Calculated properties

DFT (r2SCAN) predicts that non-polar orthorhombic (Pbcn) HfO2 with Al on 12.5% of the cation sites and compensating vacancies on 3.12% of the O sites, with the dopants filling adjacent cation planes in turn, normal to the polar phase's c axis (supercell of Hf28Al4O62, σij = 0 for all components) (remark: not checked against measurements) has a relative energy with respect to the ferroelectric Pca2_1 phase of 11.3 meV per formula unit.
DFT (r2SCAN) gives tetragonal (P42/nmc) ZrO2 with Ca on 6.25% of the cation sites and compensating vacancies on 3.12% of the O sites (stress-free, one quasi-random Zr30Ca2O62 cell) (remark: the same calculation in r2SCAN+rVV10 missed its lab check; the polar phase is strongly distorted) a relative energy with respect to the ferroelectric Pca2_1 phase of -19.2 meV per formula unit.
HSE06 on r²SCAN+rVV10 geometries gives non-polar orthorhombic (Pbcn) Hf0.75Zr0.25O2 (stress-free, one quasi-random Hf24Zr8O64 cell) (remark: not checked against measurements) a relative energy with respect to the ferroelectric Pca2_1 phase of 7.4 meV per formula unit.
DFT (LDA) predicts that the tetragonal P42/nmc phase of ZrO2 with 12.5% of its cations replaced by Ge atoms clustered on adjacent sites (supercell of Zr28Ge4O64, σij = 0 for all components) (remark: the same calculation in r2SCAN+rVV10 missed its lab check) has a relative energy with respect to the ferroelectric Pca2_1 phase of -15.0 meV per formula unit.
DFT-PBEsol predicts that O-deficient, Pb-doped monoclinic ZrO2 (P21/c), 9.38% of cation sites holding Pb and 4.69% of O sites empty for charge neutrality (0 GPa, Zr29Pb3O61 quasirandom supercell, single configuration) (remark: not checked against measurements) has a relative energy with respect to the ferroelectric Pca2_1 phase of -13.8 meV per formula unit.
r²SCAN+rVV10 predicts that tetragonal (P42/nmc) Hf0.5Zr0.5O2 with Ti on 3.12% of the cation sites (stress-free, one quasi-random Zr16Hf15TiO64 cell) (remark: this method missed its lab check) has a relative energy with respect to the ferroelectric Pca2_1 phase of 46.3 meV per formula unit.
DFT (LDA) gives tetragonal (P42/nmc) ZrO2 with Al on 3.12% of the cation sites, Sc on 3.12% of the cation sites and compensating vacancies on 1.56% of the O sites (stress-free, one quasi-random Zr30AlScO63 cell) (remark: the same calculation in r2SCAN+rVV10 missed its lab check) a relative energy with respect to the ferroelectric Pca2_1 phase of -15.6 meV per formula unit.
HSE06 on r²SCAN+rVV10 geometries predicts that P42/nmc-phase ZrO2 whose cation sites are 9.38% Be and whose O sites are 4.69% vacant, the vacancies compensating the dopant (0 GPa, Zr29Be3O61 quasirandom supercell, single configuration) (remark: the same calculation in r2SCAN+rVV10 missed its lab check; a more distorted form of the stress-free polar phase is lower; the tetragonal cell is distorted, and is tetragonal only on average) has a relative energy with respect to the ferroelectric Pca2_1 phase of -103.5 meV per formula unit.
r²SCAN+rVV10 gives HfO2:La,Ti (P21/c monoclinic), La on 12.5% and Ti on 6.25% of cation sites, compensating vacancies on 3.12% of O sites (0 GPa, Hf26La4Ti2O62 quasirandom supercell, single configuration) (remark: not checked against measurements; the polar phase is strongly distorted) a relative energy with respect to the ferroelectric Pca2_1 phase of -2.3 meV per formula unit.
HSE06 on r²SCAN+rVV10 geometries gives tetragonal (P42/nmc) ZrO2 with Y on 6.25% of the cation sites, Si on 3.12% of the cation sites and compensating vacancies on 1.56% of the O sites (stress-free, one quasi-random Zr29Y2SiO63 cell) (remark: the same calculation in r2SCAN+rVV10 missed its lab check) a relative energy with respect to the ferroelectric Pca2_1 phase of -27.5 meV per formula unit.
DFT (LDA) gives monoclinic (P21/c) ZrO2 with Gd on 6.25% of the cation sites, Ce on 3.12% of the cation sites and compensating vacancies on 1.56% of the O sites (stress-free, one quasi-random Zr29Gd2CeO63 cell) (remark: not checked against measurements) a relative energy with respect to the ferroelectric Pca2_1 phase of -15.8 meV per formula unit.
HSE06 on r²SCAN+rVV10 geometries gives Sc/Ta co-doped orthorhombic Pbcn ZrO2 with 6.25% Sc and 6.25% Ta on the cation sites (0 GPa, Zr28Sc2Ta2O64 quasirandom supercell, single configuration) (remark: not checked against measurements) a relative energy with respect to the ferroelectric Pca2_1 phase of 26.9 meV per formula unit.
HSE06 on r²SCAN+rVV10 geometries predicts that P42/nmc-phase ZrO2 whose cation sites are 6.25% Ga and whose anion sites are 3.12% F (0 GPa, Zr30Ga2O62F2 quasirandom supercell, single configuration) (remark: the same calculation in r2SCAN+rVV10 missed its lab check) has a relative energy with respect to the ferroelectric Pca2_1 phase of 11.4 meV per formula unit.
DFT (LDA) predicts that antipolar orthorhombic (Pbca) Hf0.5Zr0.5O2 with Al on 12.5% of the cation sites and F on 6.25% of the anion sites (stress-free, one quasi-random Hf14Zr14Al4O60F4 cell) (remark: not checked against measurements; a more distorted form of the stress-free polar phase is lower) has a relative energy with respect to the ferroelectric Pca2_1 phase of 7.4 meV per formula unit.
r²SCAN+rVV10 gives P42/nmc-phase HfO2 whose cation sites are 12.5% La and whose O sites are 3.12% vacant, the vacancies compensating the dopant (0 GPa, Hf28La4O62 quasirandom supercell, single configuration) (remark: this method missed its lab check; the tetragonal cell is distorted, and is tetragonal only on average; nearer to cubic than to tetragonal) a relative energy with respect to the ferroelectric Pca2_1 phase of -13.0 meV per formula unit.
DFT (r2SCAN) predicts that HfO2, antipolar o-phase (Pbca), Y on 6.25% of cation sites, 1.56% of O sites vacant for charge compensation and another 3.12% of O sites vacant without compensation (0 GPa, Hf30Y2O61 quasirandom supercell, single configuration) (remark: not checked against measurements; an electronic state is unsure) has a relative energy with respect to the ferroelectric Pca2_1 phase of -3.8 meV per formula unit.